First-principles data

am-InGaZnO4, Zn atom (bonded to 4 O at 1.90 to 2.10 Å), defect-free, quenched sample 3; LAK on r2SCAN geometries (remark: such values missed their lab check; a learned potential made the glass); ⁶⁷Zn quadrupole coupling constant (C_Q) -21.7 MHz